Calculated properties

Pd(111) on TiSi2(111) (C54 structure) by r2SCAN+rVV10 (remark: this method failed its lab check) → interface separation energy 4.06 J m-2, adhesion work (no more than twice the surface energy of the metal) 3.78 J m-2, wetting angle 0 °
cubic ZrRu(110) on top of rhombohedral LaCuO2(01-12) by r2SCAN+rVV10 with HSE06 band edges (remark: this method failed a lab check: a barrier's change between two metals on one substrate) → n-type barrier height 1.14 eV, p-type barrier height 2.68 eV
cubic Mo(110) on top of cubic KMgH3(110) by r2SCAN+rVV10 with HSE06 band edges (remark: this method failed a lab check: a barrier's change between two metals on one substrate) → n-type barrier height 0.08 eV, p-type barrier height 3.54 eV
cubic ScRh3(111) on tetragonal La2Pd2O5(110) by r2SCAN+rVV10 (remark: this method failed a lab check: work of separation) → work of separation per unit area 2.06 J m-2
orthorhombic ZnGeN2(010)/trigonal BaSb2O6(10-12) heterojunction by r2SCAN+rVV10 with HSE06 band edges → valence band offset E_v(ZnGeN2) − E_v(BaSb2O6) 2.30 eV, conduction band offset E_c(ZnGeN2) − E_c(BaSb2O6) 0.70 eV
crystalline Zr3Nb on amorphous HfSiO4 with 7 O/nm² between them by r2SCAN meta-GGA (remark: a learned potential made the glass) → metal work function after separation from the dielectric 3.586 eV, unrelaxed work of separation 1.716 J m-2
Ni2Si on Si(110), with segregated Ir by r2SCAN with HSE06 band edges (remark: this method failed its lab check) → n-type barrier height 0.57 eV, p-type barrier height 0.55 eV
cubic YMg(100) on cubic ZrB12(100) by r2SCAN+rVV10 → work of separation per unit area 3.88 J m-2, shortest interatomic distance across the interface 2.29 Å, contact potential difference -1.83 eV
hexagonal Cr2AlC(0001) on hexagonal YCu5(0001) by r2SCAN+rVV10 → work of separation per unit area 4.34 J m-2, shortest interatomic distance across the interface 2.50 Å, contact potential difference 0.04 eV
Cr(110)–bixbyite-structured In2O3(110) interface by r2SCAN+rVV10 (remark: this method failed a lab check: a work of adhesion's change between two substrates) → interface separation energy 2.97 J m-2, adhesion work (no more than twice the surface energy of the metal) 2.97 J m-2, wetting angle 93 °
P63/mmc Cr2AlC(0001) on P-6m2 NbN(10-10) by r2SCAN+rVV10 → work of separation per unit area 4.25 J m-2, shortest interatomic distance across the interface 1.89 Å, contact potential difference -0.95 eV
orthorhombic Cr3C(010) on orthorhombic CoB(001) by r2SCAN+rVV10 → work of separation per unit area 5.64 J m-2, shortest interatomic distance across the interface 2.05 Å, contact potential difference -0.58 eV
Pmn21 Ag3AsS4(110) on P42/nmc HfO2(101) by r2SCAN+rVV10 with HSE06 band edges → valence band offset E_v(Ag3AsS4) − E_v(HfO2) 2.07 eV, conduction band offset E_c(Ag3AsS4) − E_c(HfO2) -2.65 eV
tetragonal ZnGeAs2(110)/tetragonal ZnSnAs2(110) heterojunction by r2SCAN+rVV10 (remark: not checked against measurements) → valence band offset E_v(ZnGeAs2) − E_v(ZnSnAs2) 0.01 eV, conduction band offset E_c(ZnGeAs2) − E_c(ZnSnAs2) 0.33 eV
carbon substituted for arsenic at the interface of In0.5Al0.5As grown on In0.5Ga0.5As(001), incorporated dose: 1.44x10^14 at/cm2 by HSE06 hybrid DFT → energy of segregation to the interface from within In0.5Ga0.5As -0.20 eV, energy of segregation to the interface from within In0.5Al0.5As -0.05 eV, partition energy E_part (in In0.5Al0.5As − in In0.5Ga0.5As) -0.15 eV
Cmcm CrB(010) on Pm-3m SrTiO3(100) by r2SCAN+rVV10 → shortest interatomic distance across the interface 1.81 Å, interfacial dipole -0.17 eV